| Crystal | Space group | System | Functional | net magnetic moment of the simulation cell (spin only) [μB] | Largest on-site spin moment [μB] |
|---|---|---|---|---|---|
| K2PtC2 | P-3m1 | Co substituting for Pt, 1 in 6 | PBEsol | 0.998 | 1.051 |